First-principles data

4H-zinc sulfide (P6₃mc) (biaxial ε∥ = -3%, (0001) plane) was studied in DFT-PBE, where its lowest q = 0 optical phonon frequency ν_opt (minus sign if imaginary) equals 50.60 cm⁻¹, its orientationally averaged electronic relative permittivity εr,∞ equals 5.906, its orientationally averaged refractive index in the long-wavelength limit equals 2.430 and its signed birefringence (nε − nω) equals 0.066. In experiments on unstrained ZnS (phase not stated), the electronic permittivity is 5.17. In experiments on unstrained ZnS (wurtzite, P63mc), the size of the birefringence is 0.004 (single crystal, at 1400 nm). In experiments on unstrained ZnS (zincblende, F-43m), the refractive index is 2.3.
InAgPt₂ (P4/mmm) was studied in DFT-PBEsol, where its density ρ equals 15.59 g/cc, its average distance from each atom to its closest neighbor equals 2.824 Å, its a equals 4.099 Å, its c-axis lattice parameter equals 3.885 Å and its Ag-site bond length averaged over the 12 nearest neighbours equals 2.849 Å.
Within DFT-HSE06, AlSc₂YN₄ (P1) (ordered, space group P1, 58% unlike pairs) is found to have a computed Eg of 1.43 eV.
CaAl2HfO6 (P4/mmm) was studied in DFT-PBE, where its lowest q = 0 optical phonon frequency ν_opt (minus sign if imaginary) equals -209.0 cm⁻¹.
Within PBEsol0, SnSi₂ (P3m1) is found to have a computed minimum direct band gap of 1.124 eV.
Within optB88-vdW, FeMnP₂S₆ (C2) (remark: doubtful: it includes the strain energy of another functional's geometry) is found to have an enthalpy of formation of -0.48 eV/atom.
scandium aluminate (ScAlO₃) (R32) was studied in rigid-ion Morse (force field), where its C44 equals 103.5 GPa, its Hill-averaged Poisson ratio equals 0.306, its longitudinal sound speed in the polycrystalline material equals 9.794 km/s, its isotropic aggregate VS equals 5.180 km/s and its Debye temperature from elastic constants equals 797.5 K. As measured, ScAlO3 (Pnma) has a longitudinal speed of sound of 9.25 km/s (polycrystal, bulk density 4.15 g/cm3). As measured, ScAlO3 (perovskite, Pnma) has a transverse speed of sound of 5.72 km/s (isotropic aggregate value).
Ba2ZrTiO6 (P4/mmm) (at 6 GPa) was studied in DFT-PBEsol, where its a equals 4.055 Å, its c-axis lattice parameter equals 8.042 Å, its density ρ equals 6.402 g/cc, its average distance from each atom to its closest neighbor equals 2.149 Å, its smallest first-neighbour distance of barium equals 2.800 Å and its longest Ba–neighbour distance in the first coordination sphere equals 2.911 Å.
orthorhombic ruthenium ditelluride (+3.6% axial strain in the [100] direction) was studied in TPSS (remark: doubtful: the gap is so narrow that the bands may be crossed or inverted), where its computed Eg equals 0.14 eV. When unstrained RuTe2 (phase not stated) is measured, the band gap is 0.25 eV.
rock-salt gallium arsenide was studied in DFT (LDA) (remark: doubtful: it includes the strain energy of another functional's geometry), where its E − EZB equals 263.8 meV/atom.
Within PET-MAD-S 1.6+D3(BJ) (machine-learned potential), Ba2SnPbO6 (Fm-3m) (-2% biaxial strain in the (001) plane) is found to have a lowest q = 0 optical phonon frequency ν_opt (minus sign if imaginary) of -117.0 cm⁻¹.
purple plague (AuAl₂) (Fm-3m) (+1.5% axial strain in the [001] direction) was studied in EAM (force field), where its lowest q = 0 optical phonon frequency ν_opt (minus sign if imaginary) equals 165.9 cm⁻¹.
Within PW91, WPtSe2Te2 (P2/m) (remark: doubtful: it includes the strain energy of another functional's geometry) is found to have an enthalpy of formation of -0.11 eV/atom.
VTaN₂ (Imm2) was studied in PET-OMAD-S (machine-learned potential), where its lowest q = 0 optical phonon frequency ν_opt (minus sign if imaginary) equals 163.9 cm⁻¹.
Within DFT-r2SCAN, CaMgHfGe2 (Cmmm) (+2% biaxial strain in the (001) plane) is found to have an average DOS within approximately ±0.2 eV of the Fermi level of 0.246 states/eV per atom.
B1 potassium fluoride was studied in MS2, where its effective mass of electrons equals 0.54 m_0.